Simulation summary

Crystal  Functional  Remark  Adsorption energy from the free atom (negative if bound) [eV]
single Cu adatom on Ta(110) with 0.25 ML Au substituted into the top layer  r2SCAN+rVV10  this method missed its lab check on metal adatoms; the added element's arrangement is assumed  -3.821
single W adatom on Ru(0001) with 0.25 ML In substituted into the top layer  r2SCAN+rVV10  this method missed its lab check on metal adatoms; the slab's magnetism may be an artefact; the added element's arrangement is assumed  -6.548
Au/Au(100), single adatom  DFT (PBEsol)  the same calculation in r2SCAN+rVV10 missed its lab check on metal adatoms  -3.361
isolated P adatom on Co(0001)  RPBE  not checked against measurements  -4.304
a single Mo adatom on W(110) with Mg in a quarter of its top layer  r2SCAN+rVV10  this method missed its lab check on metal adatoms; the added element's arrangement is assumed  -5.390
a single Co adatom on one layer of pseudomorphic Co on Cu(111)  r2SCAN+rVV10  this method missed its lab check on metal adatoms; the added element's arrangement is assumed  -4.406
a single Cu adatom on Ir(111)  RPBE  the same calculation in r2SCAN+rVV10 missed its lab check on metal adatoms  -2.747
single Ge atom adsorbed on graphene  DFT (PBEsol)  not checked against measurements  -0.632
single Ru adatom on one pseudomorphic layer of Ag grown on Mo(110)  DFT (PBEsol)  the same calculation in r2SCAN+rVV10 missed its lab check on metal adatoms; the clean slab's structure differs between functionals; the added element's arrangement is assumed  -3.549
a single Al adatom on Si(111), with one H on each top Si atom  r2SCAN+rVV10  this method missed its lab check on metal adatoms; the adatom is only metastable, as it can react with the surface; may depend on the cell and k-mesh  -0.839
single Rh adatom on clean GaN(10-10)  DFT (PBEsol)  the same calculation in r2SCAN+rVV10 missed its lab check on metal adatoms  -3.759
single Mn adatom on clean TiN(100)  rev-vdW-DF2  the same calculation in r2SCAN+rVV10 missed its lab check on metal adatoms  -1.585
Rh self-adatom on Rh(111) with 25 at.% W in the outermost layer  DFT (PBEsol)  the same calculation in r2SCAN+rVV10 missed its lab check on metal adatoms; the added element's arrangement is assumed  -5.931
single Rh adatom on bare wurtzite ZnO(10-10)  HSE06+D3(BJ)//r2SCAN+rVV10  the same calculation in r2SCAN+rVV10 missed its lab check on metal adatoms  -1.989
a single Ru adatom on bare θ-TaN(0001), ending in Ta  RPBE  the same calculation in r2SCAN+rVV10 missed its lab check on metal adatoms  -6.527